[DFT-LDA] GaAlNAs in Pmn21, (110) surface, 12.6 Å film (remark: doubtful: it includes the strain energy of another functional's geometry): surface formation energy = 1.2 J/m2
[r2SCAN meta-GGA] SrRh6SbAs3 in P-6m2, neutral As-on-Rh antisite (4-fold site), 33-atom cell, from the pure elements: energy of formation = 2.6 eV